First-principles data

At the PBEsol level, Cr$_4$IrRh$_3$ (space group I4/mmm, No. 139) (remark: doubtful: the cell and its end members may not have kept one structure) shows an energy of mixing ΔE$_{mix}$ (reference states: CrRh and CrIr, both in space group P4/mmm) of -3.979 meV per atom.